| Crystal | Space group | System | Theory | Remark | Result |
|---|---|---|---|---|---|
| TiTa | Cmmm | +1% biaxial strain in the (010) plane, other dimensions held | PBE | - | total density of states (TDOS) at EF 1.896 states/eV per atom; mean carrier speed at the Fermi energy 3.350 10⁵ m/s; strain energy per atom 3.157 meV/atom; average in-plane stress (tensile positive) 3.104 GPa |
| Pt2IrNiSi4 | Pm | - | PBE | - | total density of states (TDOS) at EF 0.245 states/eV per atom |
| tetragonal Ti2CN | P4/mmm, no. 123 | - | PBE | - | total density of states (TDOS) at EF 0.320 states/eV per atom; mean carrier speed at the Fermi energy 5.940 10⁵ m/s |
| cubic HfFeSe | F-43m, no. 216 | -1.2% uniaxial strain parallel to [111] | rSCAN | - | total density of states (TDOS) at EF 0.022 states/eV per atom |
| rock-salt niobium carbide | Fm-3m, no. 225 | - | PW91 | - | total density of states (TDOS) at EF 0.362 states/eV per atom; mean carrier speed at the Fermi energy 8.210 10⁵ m/s |
| orthorhombic PtNiSi2 | Pmc2_1, no. 26 | +1% uniaxial strain parallel to [010] | WC | - | total density of states (TDOS) at EF 0.265 states/eV per atom |
| hexagonal TiMoS4 | P-6m2, no. 187 | under 6 GPa | PBEsol | - | total density of states (TDOS) at EF 0.299 states/eV per atom |
| trigonal InGaNAs | P3m1, no. 156 | +2.4% uniaxial strain parallel to [1-100] | revTPSS | - | total density of states (TDOS) at EF 0.357 states/eV per atom |
| A15 Mo3Ge | - | fixed Mo3Pt cell | PBEsol | - | total density of states (TDOS) at EF 0.430 states/eV per atom |
| TiC | P63mc | - | PBE | - | total density of states (TDOS) at EF 0.135 states/eV per atom |
| orthorhombic WMn | Cmmm, no. 65 | [100]–[001] shear strain: +1.12% | PBE | - | total density of states (TDOS) at EF 0.824 states/eV per atom; mean carrier speed at the Fermi energy 4.542 10⁵ m/s; near-EF spin polarization 38.61 %; highest spin magnetic moment among all atomic sites 1.568 μ_B; strain energy per atom 0.670 meV/atom; τ_shear 1.373 GPa |
| NiNbMo2 | Fm-3m | - | PBE | - | total density of states (TDOS) at EF 1.716 states/eV per atom; GH 41.83 GPa; isotropic Young's modulus in the Voigt–Reuss–Hill (VRH) scheme 117.7 GPa; c11 229.1 GPa; c12 199.4 GPa; c44 81.12 GPa |
| 1T-ZrTe2 | P-3m1 | - | r2SCAN+rVV10 | - | total density of states (TDOS) at EF 0.207 states/eV per atom; mean carrier speed at the Fermi energy 3.738 10⁵ m/s |
| tetragonal LaYPt4Ga4 | P4mm, no. 99 | -2% (001) biaxial strain | PBE | doubtful | total density of states (TDOS) at EF 0.607 states/eV per atom |
| hexagonal hafnium nitride | P6_3/mmc, no. 194 | +1% (0001) biaxial strain | r2SCAN | - | total density of states (TDOS) at EF 0.252 states/eV per atom |
| tetragonal ordered Ba0.5Sr0.5WO3 | P4/mmm, no. 123 | - | LDA | - | total density of states (TDOS) at EF 0.314 states/eV per atom |